| compound | symmetry | case | functional | remark | result |
|---|---|---|---|---|---|
| tetragonal Mg2O4Ti | - | substitutional vanadium impurity at the magnesium site (6-fold site), 1 of 8 replaced | r²SCAN+D3(BJ) | - | total spin magnetic moment of the cell 3 μB; largest local magnetic moment (spin contribution) 1.999 μB |
| (010) orthorhombic MnPt6Zn5 surface | No. 65 | 18.1 Å thin film | PBEsol | not the ground state | γ_surf 1.9 J m⁻² |
| orthorhombic Al2B3Ga3P8 | No. 16 | neutral interstitial oxygen atom, 32 atoms/cell | r²SCAN+D3(BJ) | - | calculated max. energy gap near E_F 1.237 eV; calculated electronic gap between occupied and empty levels 1.237 eV |
| Zr2CuP | Amm2 | - | r2SCAN | - | lattice parameter a 3.667 Å; b-axis length 3.726 Å; c-axis lattice parameter 10.01 Å |
| monoclinic C5OTi6 | No. 12 | - | LDA | - | average DOS within approximately ±0.4 eV of the Fermi level 0.281 states/eV per atom |
| trigonal Ag5Pd4Sn3 | No. 156 | substitutional lithium impurity at the silver site (site 2 of 5), 1 of 20 replaced | r2SCAN | - | lattice parameter a 3.119 Å; c-axis lattice parameter 26.23 Å; average of the 12 shortest interatomic distances from the doping site 3.028 Å; ΔV_atom/V_atom -0.011 % |
| HfPd2Sn | - | thin (110)-oriented layer, ~9 Å thick, outermost Hf replaced by Ti | HSEsol | - | average DOS within approximately ±0.2 eV of the Fermi level 0.470 states/eV per atom |
| BiTe2 | C2/m | sheet, 2 layers | HISS | - | E_vac − E_VBM 5.0 eV |